formula & space group & system & theory & remark & E_surf [J/m^2] \\
\hline
Ca3Mg8Rh4(100) surface & Fm-3m & - & r²SCAN & - & 0.99 \\
Os2Si2TeSe & P21 & (102) surface & PBEsol & - & 1.44 \\
Na3Li3Sb2(201) surface & P-4m2 & - & r2SCAN+rVV10 & - & 0.55 \\
Ni12Si(310) surface & Im-3 & - & r²SCAN & - & 2.10 \\
Cu2CdGeTeS3 & Cm & (11-2) surface & r²SCAN & - & 0.45 \\
Cd4Ta2O9(100) surface & Cc & - & r²SCAN & - & 0.99 \\
YPdIn2(021) surface & Cmcm & - & r²SCAN & - & 1.10 \\
LaNiSnH2 & P63/mmc & (0001) surface, no spin & r²SCAN & - & 1.31 \\
Hg2Mn2O7(111) surface & Fd-3m & - & r²SCAN & - & 0.54 \\
Ir2Si(10-11) surface & R-3m & - & r²SCAN & - & 1.31 \\
PdSeS(100) surface & P21 & - & r2SCAN+rVV10 & - & 0.24 \\
Li2Nb4O11(201) surface & C2/c & - & r²SCAN & - & 0.92 \\
Li2Ni2Ga3(01-15) surface & R3m & no spin & r²SCAN & - & 0.76 \\
LuNi2Al3(11-20) surface & P6/mmm & no spin & r²SCAN & - & 1.75 \\
Ti2Sn2Nb2N3(0001) surface & P-3m1 & - & r²SCAN & - & 0.07 \\
SrRh(210) surface & Pm-3m & - & r²SCAN & perhaps lowered by a distortion & 0.54 \\
Ge7Si(100) surface & P-43m & - & r²SCAN & - & 1.16 \\
CaNb2Se4(010) surface & Pbcm & - & r2SCAN+rVV10 & may be polar & 1.17 \\
MgZn3Pt2O8(201) surface & Cmm2 & - & r²SCAN & may be polar & 1.36 \\
Na3Ge3SbSi2O14 & P321 & (20-21) surface & r²SCAN & - & 1.32 \\
Ba3GeO5(112) surface & I4/mcm & - & r²SCAN & - & 0.77 \\
MgGa2SiN4 & I-42m & (112) surface & r2SCAN+rVV10 & may be polar & 3.00 \\
ilmenite-type cadmium metagermanate(2-1-13) surface & - & - & r²SCAN & - & 0.94 \\
Cu2HfI6(110) surface & P-1 & - & r2SCAN+rVV10 & - & 0.07 \\
4H-indium(III) nitride(10-10) surface & P63mc & - & r2SCAN+rVV10 & - & 1.80 \\
K2Pt8P & Amm2 & (160) surface & PBEsol & - & 1.24 \\
MgTiV2O8(10-1) surface & C2/m & - & r²SCAN & - & 0.62 \\
NaGaSe2 & I4/mcm & (100) surface & r²SCAN & - & 0.21 \\
Ta4Ni3IrPt4(10-1) surface & Pm & no spin & r²SCAN & - & 2.53 \\
perovskite YFO(120) surface & - & - & r2SCAN+U & - & 1.54 \\
SnSiO4 & I41/amd & (110) surface & r²SCAN & - & 1.32 \\
Ge2TeSe(001) surface & P2/m & - & r²SCAN & - & 0.03 \\